compound & space group & system & theory & remark & result \\
\hline
Mg2SrP2O8 & P-3, no. 147 & - & rMS-RPBEl & - & CBM effective mass 0.51 m₀ \\
TaScO4 (100) surface & Pmn2_1, no. 31 & film thickness 7.8 Å & DFT-PBEsol & - & surface energy 0.55 J/m2 \\
PuCl3 (0001) surface & P6_3/m, no. 176 & film thickness 4.2 Å & LDA+U+SOC & - & net magnetic moment μ 1.14 Bohr magnetons per atom \\
GaCo2Fe (110) surface & Fm-3m, no. 225 & film thickness 8.0 Å & rev-vdW-DF2 & doubtful: it includes the strain energy of another functional's geometry & surface energy 2.32 J/m2 \\
Ga4InAs4Sb (010) surface & Cm, no. 8 & film thickness 4.1 Å & DFT-r2SCAN & - & IP 5.34 eV \\
CuRhTi (110) surface & I4mm, no. 107 & film thickness 6.7 Å & vdW-DF3-opt2 & doubtful: it includes the strain energy of another functional's geometry & surface energy 2.03 J/m2 \\
In3Y9N2 & P-3m1, no. 164 & - & SCAN+rVV10 & - & DOS within ~0.4 eV of EF 0.703 states/eV per atom \\
Pb6S2Se3Te & Pm, no. 6 & Ag_Pb defect (site 5 of 6), on 1 of 12 sublattice sites & DFT-HSE06 & - & calculated largest energy gap near the Fermi level 0.800 eV; calculated HOMO-LUMO energy gap ΔEHL 0.000 eV \\